{"compound": "Rb + Cs system (two neutral atoms in free space)", "system": "lowest-energy state found, zero impact parameter, as a function of c.m. collision energy", "method": "scalar-relativistic CCSD(T)", "remark": "not checked against measurements", "minimum internuclear distance at a collision energy of 1 eV [Å]": 2.818, "minimum internuclear distance at a collision energy of 3 eV [Å]": 2.462, "minimum internuclear distance at a collision energy of 10 eV [Å]": 2.059, "minimum internuclear distance at a collision energy of 30 eV [Å]": 1.691, "minimum internuclear distance at a collision energy of 100 eV [Å]": 1.300, "minimum internuclear distance at a collision energy of 300 eV [Å]": 0.977}
{"compound": "O + Xe system (two neutral atoms in free space)", "system": "lowest-energy state found, zero impact parameter, as a function of c.m. collision energy", "method": "scalar-relativistic Hartree-Fock", "remark": "not checked against measurements", "minimum internuclear distance at a collision energy of 1 eV [Å]": 2.379, "minimum internuclear distance at a collision energy of 3 eV [Å]": 1.937, "minimum internuclear distance at a collision energy of 10 eV [Å]": 1.411, "minimum internuclear distance at a collision energy of 30 eV [Å]": 1.186, "minimum internuclear distance at a collision energy of 100 eV [Å]": 0.945, "minimum internuclear distance at a collision energy of 300 eV [Å]": 0.705}
{"compound": "an isolated pair of neutral Ba and Pt atoms", "system": "lowest electronic state found, head-on collision, by centre-of-mass energy", "method": "scalar-relativistic LDA", "remark": "not checked against measurements; lacks spin-orbit coupling, which matters here", "minimum internuclear distance at a collision energy of 1 eV [Å]": 1.816, "minimum internuclear distance at a collision energy of 3 eV [Å]": 1.768, "minimum internuclear distance at a collision energy of 10 eV [Å]": 1.657, "minimum internuclear distance at a collision energy of 30 eV [Å]": 1.488, "minimum internuclear distance at a collision energy of 100 eV [Å]": 1.251}
{"compound": "an isolated pair of neutral Cr and In atoms", "system": "lowest electronic state found, head-on collision, by centre-of-mass energy", "method": "scalar-relativistic Hartree-Fock", "remark": "not checked against measurements", "minimum internuclear distance at a collision energy of 1000 eV [Å]": 0.609, "minimum internuclear distance at a collision energy of 3000 eV [Å]": 0.4274}
{"compound": "B + Tl system (two neutral atoms in free space)", "system": "lowest-energy state found, zero impact parameter, as a function of c.m. collision energy", "method": "scalar-relativistic MP2", "remark": "not checked against measurements", "minimum internuclear distance at a collision energy of 300 eV [Å]": 0.649, "minimum internuclear distance at a collision energy of 1000 eV [Å]": 0.4348, "minimum internuclear distance at a collision energy of 3000 eV [Å]": 0.2838}
{"compound": "He + Br system (two neutral atoms in free space)", "system": "lowest-energy state found, zero impact parameter, as a function of c.m. collision energy", "method": "scalar-relativistic MP2", "remark": "not checked against measurements", "minimum internuclear distance at a collision energy of 1000 eV [Å]": 0.237, "minimum internuclear distance at a collision energy of 3000 eV [Å]": 0.1356}
{"compound": "Al + Rb system (two neutral atoms in free space)", "system": "lowest-energy state found, zero impact parameter, as a function of c.m. collision energy", "method": "scalar-relativistic CCSD(T)", "remark": "not checked against measurements", "minimum internuclear distance at a collision energy of 1 eV [Å]": 2.399, "minimum internuclear distance at a collision energy of 3 eV [Å]": 2.079, "minimum internuclear distance at a collision energy of 10 eV [Å]": 1.682, "minimum internuclear distance at a collision energy of 30 eV [Å]": 1.355, "minimum internuclear distance at a collision energy of 100 eV [Å]": 1.014, "minimum internuclear distance at a collision energy of 300 eV [Å]": 0.729}
{"compound": "Tl + Pb system (two neutral atoms in free space)", "system": "lowest-energy state found, zero impact parameter, as a function of c.m. collision energy", "method": "scalar-relativistic PBE0", "remark": "not checked against measurements", "minimum internuclear distance at a collision energy of 300 eV [Å]": 1.081, "minimum internuclear distance at a collision energy of 1000 eV [Å]": 0.819, "minimum internuclear distance at a collision energy of 3000 eV [Å]": 0.611}
{"compound": "Br–Br pair (neutral atoms, isolated)", "system": "lowest-energy state found, zero impact parameter, as a function of c.m. collision energy", "method": "scalar-relativistic PBE0", "remark": "not checked against measurements", "minimum internuclear distance at a collision energy of 1000 eV [Å]": 0.616, "minimum internuclear distance at a collision energy of 3000 eV [Å]": 0.4309}
{"compound": "an isolated pair of neutral Ge and Ta atoms", "system": "lowest electronic state found, head-on collision, by centre-of-mass energy", "method": "scalar-relativistic PBE0", "remark": "not checked against measurements; lacks spin-orbit coupling, which matters here", "minimum internuclear distance at a collision energy of 1 eV [Å]": 1.854, "minimum internuclear distance at a collision energy of 3 eV [Å]": 1.774, "minimum internuclear distance at a collision energy of 10 eV [Å]": 1.607, "minimum internuclear distance at a collision energy of 30 eV [Å]": 1.389, "minimum internuclear distance at a collision energy of 100 eV [Å]": 1.123}
{"compound": "Na + Y system (two neutral atoms in free space)", "system": "lowest-energy state found, zero impact parameter, as a function of c.m. collision energy", "method": "scalar-relativistic LDA", "remark": "not checked against measurements", "minimum internuclear distance at a collision energy of 1 eV [Å]": 2.188, "minimum internuclear distance at a collision energy of 3 eV [Å]": 1.900, "minimum internuclear distance at a collision energy of 10 eV [Å]": 1.569, "minimum internuclear distance at a collision energy of 30 eV [Å]": 1.270, "minimum internuclear distance at a collision energy of 100 eV [Å]": 0.943, "minimum internuclear distance at a collision energy of 300 eV [Å]": 0.697}
{"compound": "Sn + Bi system (two neutral atoms in free space)", "system": "lowest-energy state found, zero impact parameter, as a function of c.m. collision energy", "method": "scalar-relativistic ωB97M-V", "remark": "not checked against measurements; lacks spin-orbit coupling, which matters here", "minimum internuclear distance at a collision energy of 1 eV [Å]": 2.107, "minimum internuclear distance at a collision energy of 3 eV [Å]": 2.007, "minimum internuclear distance at a collision energy of 10 eV [Å]": 1.814, "minimum internuclear distance at a collision energy of 30 eV [Å]": 1.578, "minimum internuclear distance at a collision energy of 100 eV [Å]": 1.295}
{"compound": "Co + Te system (two neutral atoms in free space)", "system": "lowest-energy state found, zero impact parameter, as a function of c.m. collision energy", "method": "scalar-relativistic LDA", "remark": "not checked against measurements", "minimum internuclear distance at a collision energy of 1 eV [Å]": 1.718, "minimum internuclear distance at a collision energy of 3 eV [Å]": 1.662, "minimum internuclear distance at a collision energy of 10 eV [Å]": 1.529, "minimum internuclear distance at a collision energy of 30 eV [Å]": 1.338, "minimum internuclear distance at a collision energy of 100 eV [Å]": 1.089, "minimum internuclear distance at a collision energy of 300 eV [Å]": 0.859}
{"compound": "Ni + Au system (two neutral atoms in free space)", "system": "lowest-energy state found, zero impact parameter, as a function of c.m. collision energy", "method": "scalar-relativistic PBE0", "remark": "not checked against measurements", "minimum internuclear distance at a collision energy of 1000 eV [Å]": 0.657, "minimum internuclear distance at a collision energy of 3000 eV [Å]": 0.4828}
{"compound": "Br + Bi system (two neutral atoms in free space)", "system": "lowest-energy state found, zero impact parameter, as a function of c.m. collision energy", "method": "scalar-relativistic LDA", "remark": "not checked against measurements; lacks spin-orbit coupling, which matters here", "minimum internuclear distance at a collision energy of 1 eV [Å]": 1.970, "minimum internuclear distance at a collision energy of 3 eV [Å]": 1.896, "minimum internuclear distance at a collision energy of 10 eV [Å]": 1.734, "minimum internuclear distance at a collision energy of 30 eV [Å]": 1.512, "minimum internuclear distance at a collision energy of 100 eV [Å]": 1.223}
{"compound": "Fe + Ba system (two neutral atoms in free space)", "system": "lowest-energy state found, zero impact parameter, as a function of c.m. collision energy", "method": "scalar-relativistic CCSD(T)", "remark": "not checked against measurements; less sure, as one determinant describes the pair poorly", "minimum internuclear distance at a collision energy of 1 eV [Å]": 2.084, "minimum internuclear distance at a collision energy of 3 eV [Å]": 1.818}